Simulation summary

crystal	symmetry	method	shear modulus [GPa]	Young's modulus [GPa]
VGa₂O₄	P4₁22	r2SCAN+U+rVV10	83	219
InSe₃	P1	r2SCAN+rVV10	9	24
V₉Sc₇O₂₄	P1	r2SCAN+U	84	222
ZrTiAs	I4/mmm	r2SCAN meta-GGA	78	198
MgTeF6	R-3	r2SCAN meta-GGA	23	48
RuLi₄H₅	I4/m	GGA-PBEsol	38	92
Ti₂Sc₂O₇	Fd-3m	r2SCAN meta-GGA	107	275
SnHgLi₂Se₄	I-42m	r2SCAN+rVV10	14	37